{"compound": "orthorhombic Pt5NiSi3 (platinum nickel silicide)", "space_group": "Amm2", "method": "HSE06 hybrid DFT", "computed band gap Eg [eV]": 0.00}
{"compound": "BaSrCu3O5", "space_group": "Amm2", "method": "SevenNet-0 (machine-learned potential)", "formation energy per atom [eV per atom]": -1.47}
{"compound": "NbRh2Zn", "space_group": "Fm-3m", "method": "PET-OMAD-S (machine-learned potential)", "average volume per atom [Å³/atom]": 14.4}
{"compound": "trigonal FrRbAg2Te2 (francium rubidium silver telluride)", "space_group": "P-3m1", "method": "AM05", "conduction-band effective mass [m_e]": 0.06}
{"compound": "tetragonal MnPtCu2 intermetallic", "space_group": "I4/mmm", "system": "uniaxial strain ∥ [110]: +1.5%", "method": "PBEsol+DMFT", "computed band gap Eg [eV]": 0.00}
{"compound": "Y2SiGeO7", "space_group": "P21/m", "method": "r2SCAN+D3(BJ)-ATM", "formation energy per atom [eV per atom]": -3.19}
{"compound": "cubic Rb3VSe4 (rubidium vanadium selenide)", "space_group": "I-43m", "method": "r2SCAN+SOC", "formation energy per atom [eV per atom]": -1.22}
{"compound": "tetragonal LuInN2 (lutetium indium nitride)", "space_group": "I41/amd", "method": "HSE06 hybrid DFT", "computed lowest direct bandgap [eV]": 2.238}
{"compound": "tetragonal Ti2N2S", "space_group": "I4/mmm", "method": "PET-OMAD-S (machine-learned potential)", "shear modulus (VRH average) [GPa]": 33.54, "E_VRH [GPa]": 93.11, "elastic stiffness coefficient c11 [GPa]": 177.0, "elastic stiffness coefficient c12 [GPa]": 132.6, "elastic stiffness coefficient c13 [GPa]": 104.6, "elastic stiffness coefficient c33 [GPa]": 211.4}
{"compound": "rhombohedral Ta2CrMn3 intermetallic", "space_group": "R-3m", "method": "WC", "net spin moment [μB/atom]": 0.46}
{"compound": "orthorhombic Zr4CN", "space_group": "Cmmm", "method": "HSEsol", "remark": "without LO-TO splitting", "highest optical phonon frequency at Γ [cm⁻¹]": 626}
{"compound": "L21 NbRu2Al", "method": "HSE06 hybrid DFT", "remark": "doubtful", "computed band gap Eg [eV]": 0.28}
{"compound": "BaMgAg2Al", "space_group": "I-4m2", "method": "r2SCAN meta-GGA", "remark": "without LO-TO splitting", "highest optical phonon frequency at Γ [cm⁻¹]": 220}
{"compound": "TiNiCuAl", "space_group": "F-43m", "method": "DFT (PBEsol)", "near-Fermi-level density of states (DOS, window half-width ≈ 0.2 eV) [states/eV per atom]": 0.511, "Fermi-surface average of vF [10⁵ m/s]": 3.154}
{"compound": "orthorhombic Mn5Ga intermetallic", "space_group": "Cmmm", "method": "DFT (PBEsol)", "formation energy per atom [eV per atom]": -0.07}
{"compound": "tetragonal Hf3Te2 (hafnium telluride)", "space_group": "I4/mmm", "system": "(001) biaxial strain, ε∥ = +1.5%, ε⊥ = 0", "method": "rVV10", "lowest Γ-point phonon frequency excluding acoustic modes (imaginary reported as negative) [cm⁻¹]": 54.91}